r2SCAN ΔSCF on HSE06 geometries predicts that a Hf atom (bonded to 4 O at 1.99 to 2.30 Å and 1 Hf at 3.37 Å; 1.8 Å from the defect's centre; 4.6 Å into the amorphous HfO2 from the SiO2/HfO2 interface nearest the channel's upper face) at an O vacancy (charge 0; 4.5 Å into the amorphous HfO2 from the SiO2/HfO2 interface nearest the channel's upper face) in a stack of HfO2-on-SiO2 dielectric stack on the (001) surface of silicon (remark: atoms' shifts narrowly missed their lab check; one small model of the interface; a final state kept from drawing electrons into an empty level; the frozen core made Hf's shifts 21% too large in test molecules) has a core-level shift (CLS) of Hf 4f from its mean binding energy inside the pristine (defect-free) amorphous HfO2 of -0.79 eV. r2SCAN ΔSCF gives the fluorine–vacancy complex (F_O–V_Hf) in HfSiO4 (space group I4_1/amd, #141) (charge -3, atom: Hf with 7 O at 1.96 to 2.33 Å and 1 F at 2.40 Å, 2.4 Å from the defect) (remark: such values missed their lab check, which had only other elements; the frozen core may make Hf's shifts 10 to 20% too large) a binding-energy shift of the Hf 4f photoemission peak from its position in the defect-free material of -0.72 eV, an initial-state component of the hafnium 4f XPS chemical shift, referenced to the defect-free host of -0.76 eV and a final-state contribution to the Hf 4f core-level shift relative to the perfect crystal of 0.04 eV.